Simulation summary

[a mean-field microkinetic model on RPBE//rev-vdW-DF2 (worse than guessing on published processes)] thermal-mode ALD of Al3Ti, step 1 Ti(CH3)Cl3, step 2 Al(CH3)3, step 3 H2, on the Al-terminated Al3Ti(110) growth surface, doses: 10 Pa for 2 s then 100 Pa for 10 s then 100 Pa for 10 s, with 5 s purges (remark: this model missed its lab check; the model has no sink for the precursor's carbon, so any that stays limits growth; saturation is unsure, as dense layers rebuild the surface; no growth of Al3Ti, with solid TiC favoured; that may be false, as this functional puts deposition too far uphill; not yet steady): net Al growth per cycle (200 °C) = -0.035 atoms/nm², net Ti growth per cycle (200 °C) = 0.00 atoms/nm²
[a mean-field microkinetic model on rev-vdW-DF2 (worse than guessing on published processes)] thermal ALD of CoAl on Al/Co-terminated CoAl(110) from CoCl2, then Al(CH3)3, then H2, doses: 10 Pa for 2 s then 100 Pa for 10 s then 100 Pa for 10 s, with 5 s purges (remark: this model missed its lab check; growth from the precursor alone may be false; self-limited growth, off the film's composition; growth may be false, as a reactant would probably just condense): net Al growth per cycle (100 °C) = 0.18 atoms/nm², net Co growth per cycle (100 °C) = 5.7 atoms/nm²
[a mean-field microkinetic model on r2SCAN+rVV10//rev-vdW-DF2 (worse than guessing on published processes)] thermal-mode ALD of Al3Ta, step 1 TaCl5, step 2 AlCl3, step 3 H2, on the Al-terminated Al3Ta(110) growth surface, doses: 10 Pa for 2 s then 100 Pa for 10 s then 100 Pa for 10 s, with 5 s purges (remark: this model missed its lab check; saturation is unsure, as dense layers rebuild the surface; no growth of Al3Ta; that may be false, as this functional puts deposition too far uphill): net Al growth per cycle (200 °C) = 0.00 atoms/nm², net Ta growth per cycle (200 °C) = 0.00 atoms/nm², net Al growth per cycle (300 °C) = 0.00 atoms/nm², net Ta growth per cycle (300 °C) = 0.00 atoms/nm², net Al growth per cycle (400 °C) = 0.00 atoms/nm², net Ta growth per cycle (400 °C) = 0.00 atoms/nm²
[a mean-field microkinetic model on rev-vdW-DF2 (worse than guessing on published processes)] thermal ALD of CuAl2 on Al-terminated θ-CuAl2(001) from [CuCl]3, then AlCl3, then H2, doses: 10 Pa for 2 s then 100 Pa for 10 s then 100 Pa for 10 s, with 5 s purges (remark: this model missed its lab check; growth from the precursor alone may be false; saturation is unsure, as dense layers rebuild the surface; self-limited growth, off the film's composition): net Al growth per cycle (300 °C) = 0.00 atoms/nm², net Cu growth per cycle (300 °C) = 0.65 atoms/nm², net Al growth per cycle (400 °C) = 0.00 atoms/nm², net Cu growth per cycle (400 °C) = 4.2 atoms/nm²